First-principles data

With HSE06 hybrid DFT, we obtain for a neutral Bi vacancy in Cs4Ag2PBi (Amm2) (32-atom cell, from the pure elements) (remark: doubtful: it includes the strain energy of another functional's geometry) a defect formation enthalpy ΔHf of 3.21 eV.
With HSE06 hybrid DFT, we obtain for a neutral Y_Mg center in trigonal CuAuPdY3Mg3 (P3) (vs. pure elements, 27 atoms/cell) (remark: doubtful: it includes the strain energy of another functional's geometry) a defect formation enthalpy ΔHf of 0.63 eV.
With r2SCAN meta-GGA, we obtain for a neutral H_i center in hexagonal zirconium niobium nitride (ZrNbN2) (P63mc) (vs. pure elements, 32 atoms/cell) (remark: doubtful) a defect formation enthalpy ΔHf of 1.09 eV.
Calculations on a neutral Ta_Mo center in hexagonal tantalum molybdenum nitride (Ta2MoN3) (P-62m) (vs. pure elements, 36 atoms/cell) with HSE06 hybrid DFT (remark: doubtful: it includes the strain energy of another functional's geometry) yield a defect formation enthalpy ΔHf of -2.76 eV.